DFT results

| Crystal | Symmetry | Functional | Result |
|---|---|---|---|
| monoclinic K<sub>2</sub>BaThSe<sub>4</sub> | P2/m, #10 | r2SCAN with spin–orbit coupling | valence-band spin splitting Δ<sub>v</sub> 0.00 meV; coefficient α of the SOC-induced valence-band spin splitting 0.00 eV Å; magnitude of the conduction-band spin splitting 0.00 meV; conduction-band spin-splitting constant α 0.00 eV Å |
| trigonal CaMgPd<sub>2</sub>Ge<sub>2</sub> | P-3m1, #164 | r2SCAN | heat of formation -0.7 eV atom⁻¹ |
| monoclinic CoPt<sub>5</sub> | C2/m, #12 | r2SCAN | first-neighbor distance r(Co–Pt) 2.69 Å; minimum Pt–Pt interatomic distance 2.71 Å |
| rhombohedral Sc<sub>4</sub>MgPdGa<sub>2</sub> | R-3m, #166 | r2SCAN | Re(ε) at 633 nm -0.83; absorptive part ε<sub>2</sub> of the complex permittivity for 633 nm light 20 |